First-principles data

crystal, system, method, remark, result
gas-phase dissociative electron attachment e⁻ + GeMe3(OAc) → GeMe2(OAc) + CH3⁻, -, ωB97M-V//ωB97X-D3(BJ), not checked against measurements, thermochemical threshold energy at 0 K 3.43 eV
dissociative electron capture by gaseous SF5Cl to give SF4Cl⁻ and atomic fluorine, -, CCSD(T)//ωB97X-D3(BJ), not checked against measurements, thermochemical threshold energy at 0 K -0.31 eV
H at an O vacancy site in amorphous In Ga oxide with In and Ga in the atomic ratio 1:2, -, HISS, a learned potential made the glass; not checked against measurements, "standard deviation over sites of the reaction energy per H of filling the vacancy from H2 gas (charge 0 when empty and +1 when filled, Fermi level at the conduction band minimum) 0.38 eV; standard deviation over sites of the reaction energy per H of filling the vacancy from H2 gas (charge +2 when empty and +1 when filled, Fermi level at the conduction band minimum) 0.65 eV"
P4mm PbTiO3(001) ferroelectric capacitor with SrO-terminated SrRuO3(001) top and bottom electrodes in short circuit, "17 cation planes thick, ending in TiO2, cubic perovskite SrRuO3 strained to fit the film, abrupt single-domain model, with Zr in place of all the outermost cations at its top interface, polarized away from the top interface", PBEsol on r2SCAN+rVV10 geometries, "not checked against measurements; sensitive to spin; carriers spilled into the film in r2SCAN+rVV10, so barriers and fields reflect a pinned band edge, not the interface; sensitive to spin in the reference capacitor; carriers spilled into the film in r2SCAN+rVV10, so barriers and fields reflect a pinned band edge, not the interface in the reference capacitor", shift of the top interface's electron barrier from the stoichiometric interface's -0.40 eV